1. Mo2Si in I4/mcm: LDA enthalpy of formation -0.34 eV atom⁻¹
2. Y₄InAl in P6̄m2: PET-OMat-S (machine-learned potential) enthalpy of formation -0.35 eV atom⁻¹
3. HfZrTiSSe₅ in P1: BEEF-vdW enthalpy of formation -1.29 eV atom⁻¹
4. Pb₆S₃Se₂Te in P3m1: MACE-MPA-0 (machine-learned potential) enthalpy of formation -0.43 eV atom⁻¹
5. Fe3CoS4 in I-42m: r2SCAN+D3(BJ) enthalpy of formation -0.42 eV atom⁻¹
6. MgRuNiAl in F-43m: PBEsol enthalpy of formation -0.34 eV atom⁻¹
7. MgSc₂ZrO₆ in R3: PBEsol enthalpy of formation -3.38 eV atom⁻¹
8. BeCN₂ in I4̄m2: PET-OMat-S (machine-learned potential) enthalpy of formation -0.53 eV atom⁻¹